Computed values

Compound & Symmetry & Theory & Formation energy per atom [eV per atom] \\
\hline
GaBSbAs & Pmm2, No. 25 & DFT (PBEsol) & 0.2 \\